| Crystal | System | Method | Remark | Result |
|---|---|---|---|---|
| melt-quenched amorphous InGaZnO₄ (quench rate 270 K/ps) | O atom (bonded to 1 In, 1 Ga and 2 Zn; 3.13 Å from the defect) at an O vacancy with one H 4.0 Å away (charge +1; as H on metal; the missing O was bonded to 1 In and 2 Zn; the metals nearest to the vacant site are Zn at 1.8 Å, In at 2.2 Å, Zn at 2.3 Å, In at 2.8 Å and Ga at 3.1 Å) | HSE06 on r²SCAN geometries | such values missed their lab check; a learned potential made the glass; includes a lasting rearrangement of the glass | quadrupole coupling C_Q of ¹⁷O 4.03 MHz |
| substitutionally Ga-doped w-CdSe (P6₃mc), Ga_Cd at 2.78% site fraction of the Cd sublattice, 4.9×10²⁰ cm⁻³ | non-SOC calculation, ordered array of charge-neutral dopants, undoped r2SCAN+rVV10 cell parameters | HSE06 on r²SCAN geometries | this method missed its lab check | computed change in the band gap on doping (between the host-like band edges) -0.120 eV |